Computed values

Task: estimate the PET-OMAD, anharmonic (SCPH), static frequency at 300 K (on a structure that the potential relaxed and DFT didn't) result for Ag2SrCaCl6 (R-3) (temperature: 300).
Answer: static SCPH frequency of the lowest zone-center optical mode at 300 K using an MLIP 30 cm^-1

Task: estimate the PET-MAD, anharmonic (SCPH), static frequency at 300 K, on a structure that the potential relaxed and DFT didn't result for Na2Li2Cu2Se3 (I4mm) (temperature: 300).
Answer: static SCPH frequency of the lowest zone-center optical mode at 300 K using an MLIP 36 cm^-1

Q: What does PET-OMAD, anharmonic (SCPH), static frequency at 300 K (on a structure that the potential relaxed and DFT didn't) give for CoBe2 (I4/mmm) (temperature: 300)?
A: The static SCPH frequency of the lowest zone-center optical mode at 300 K using an MLIP is 424 cm^-1.

Q: What does PET-OMAD, anharmonic (SCPH), static frequency at 300 K (on a structure that the potential relaxed and DFT didn't) give for SrSnO3 (Imma) (temperature: 300)?
A: The static SCPH frequency of the lowest zone-center optical mode at 300 K using an MLIP is 72 cm^-1.

Task: estimate the PET-OMAD, anharmonic (SCPH), static frequency at 300 K (on a structure that the potential relaxed and DFT didn't) result for KIF6 (R-3) (temperature: 300).
Answer: static SCPH frequency of the lowest zone-center optical mode at 300 K using an MLIP 27 cm^-1

Q: What does PET-OMAD, anharmonic (SCPH), static frequency at 300 K (on a structure that the potential relaxed and DFT didn't) give for AgPb2SbTe4 (Cmmm) (temperature: 300)?
A: The static SCPH frequency of the lowest zone-center optical mode at 300 K using an MLIP is 20 cm^-1.

Q: What does PET-OMAD, anharmonic (SCPH), static frequency at 300 K (on a structure that the potential relaxed and DFT didn't) give for RbSn3SbTe5 (Cm) (temperature: 300)?
A: The static SCPH frequency of the lowest zone-center optical mode at 300 K using an MLIP is 14 cm^-1.

Task: estimate the PET-MAD, anharmonic (SCPH), static frequency at 300 K, on a structure that the potential relaxed and DFT didn't result for NaCuSe (Cmcm) (temperature: 300).
Answer: static SCPH frequency of the lowest zone-center optical mode at 300 K using an MLIP 48 cm^-1

Q: What does PET-OMAD, anharmonic (SCPH), static frequency at 300 K (on a structure that the potential relaxed and DFT didn't) give for Cs2NaBiO4 (I-4) (temperature: 300)?
A: The static SCPH frequency of the lowest zone-center optical mode at 300 K using an MLIP is 38 cm^-1.

Task: estimate the PET-OMAD, anharmonic (SCPH), static frequency at 300 K (on a structure that the potential relaxed and DFT didn't) result for A15 Nb3Pt (temperature: 300).
Answer: static SCPH frequency of the lowest zone-center optical mode at 300 K using an MLIP 91 cm^-1

Task: estimate the PET-OMAD, anharmonic (SCPH), static frequency at 300 K (on a structure that the potential relaxed and DFT didn't) result for Rh3TlInSe2 (R-3m) (temperature: 300).
Answer: static SCPH frequency of the lowest zone-center optical mode at 300 K using an MLIP 69 cm^-1

Q: What does PET-MAD, anharmonic (SCPH), static frequency at 300 K, on a structure that the potential relaxed and DFT didn't give for GeB5O7F3 (Cc) (temperature: 300)?
A: The static SCPH frequency of the lowest zone-center optical mode at 300 K using an MLIP is 37 cm^-1.